PBEsol+DMFT run on Ba2CoAgN (P4/mmm, no. 123) finished: largest lasting magnetic moment of any d shell in the paramagnetic regime = 1.088 μB, maximum equal-time d-shell moment = 1.802 μB, quasiparticle mass renormalisation = 2.811
PBEsol+DMFT run on TiFe4In (F-43m, no. 216) finished: largest lasting magnetic moment of any d shell in the paramagnetic regime = 1.290 μB, maximum equal-time d-shell moment = 2.147 μB, quasiparticle mass renormalisation = 3.028
PBEsol+DMFT run on Ti2FeF9 (P-3m1, no. 164) finished: largest lasting magnetic moment of any d shell in the paramagnetic regime = 4.885 μB, maximum equal-time d-shell moment = 4.897 μB
PBEsol+DMFT run on BaNiPdP4 (I-4m2), -1% uniaxial strain along [100] finished: largest lasting magnetic moment of any d shell in the paramagnetic regime = 0.063 μB, maximum equal-time d-shell moment = 0.978 μB, quasiparticle mass renormalisation = 1.108
PBEsol+DMFT run on Nb3Al (P4/mmm, no. 123), shear strain of +1.5% between the [110] and [001] directions finished: largest lasting magnetic moment of any d shell in the paramagnetic regime = 0.093 μB, maximum equal-time d-shell moment = 1.752 μB, quasiparticle mass renormalisation = 1.105
PBEsol+DMFT run on Mg2CoSn (P63/mmc), -0.5% biaxial strain in the (0001) plane finished: largest lasting magnetic moment of any d shell in the paramagnetic regime = 0.185 μB, maximum equal-time d-shell moment = 1.317 μB, quasiparticle mass renormalisation = 1.361
PBEsol+DMFT run on La2Ir3NiP4 (P-4m2, no. 115), shear strain of +3.6% between the [110] and [001] directions finished: largest lasting magnetic moment of any d shell in the paramagnetic regime = 0.110 μB, maximum equal-time d-shell moment = 0.994 μB
PBEsol+DMFT run on MgMnCu4Zn2 (P4/mmm, no. 123), -3% (100) biaxial strain finished: largest lasting magnetic moment of any d shell in the paramagnetic regime = 3.236 μB, maximum equal-time d-shell moment = 3.411 μB
PBEsol+DMFT run on MoCo5Pt6 (Immm, no. 71), at 6 GPa finished: largest lasting magnetic moment of any d shell in the paramagnetic regime = 1.397 μB, maximum equal-time d-shell moment = 1.809 μB, quasiparticle mass renormalisation = 2.457
PBEsol+DMFT run on HfTiIr2Co2Ga2 (P-4m2) finished: largest lasting magnetic moment of any d shell in the paramagnetic regime = 0.706 μB, maximum equal-time d-shell moment = 1.534 μB, quasiparticle mass renormalisation = 2.186
PBEsol+DMFT run on Sc2FeGa4Sn2 (I4/mmm, no. 139) finished: largest lasting magnetic moment of any d shell in the paramagnetic regime = 0.167 μB, maximum equal-time d-shell moment = 1.713 μB, quasiparticle mass renormalisation = 1.155
PBEsol+DMFT run on BaRuPF (P4/nmm, no. 129) finished: largest lasting magnetic moment of any d shell in the paramagnetic regime = 0.084 μB, maximum equal-time d-shell moment = 1.422 μB, quasiparticle mass renormalisation = 1.102
PBEsol+DMFT run on Sc2FeAlC (P4/mmm, no. 123), at 9 GPa finished: largest lasting magnetic moment of any d shell in the paramagnetic regime = 0.327 μB, maximum equal-time d-shell moment = 1.784 μB, quasiparticle mass renormalisation = 1.300
PBEsol+DMFT run on CdMoN2 (P6_3mc, no. 186), -1.5% axial strain in the [0001] direction finished: largest lasting magnetic moment of any d shell in the paramagnetic regime = 0.000 μB, maximum equal-time d-shell moment = 1.667 μB, quasiparticle mass renormalisation = 1.043
PBEsol+DMFT run on NbIrGa5 (P4/mmm, no. 123) finished: largest lasting magnetic moment of any d shell in the paramagnetic regime = 0.247 μB, maximum equal-time d-shell moment = 1.758 μB, quasiparticle mass renormalisation = 1.102
PBEsol+DMFT run on TaRh (P2_1/m, no. 11) finished: largest lasting magnetic moment of any d shell in the paramagnetic regime = 0.031 μB, maximum equal-time d-shell moment = 1.257 μB, quasiparticle mass renormalisation = 1.037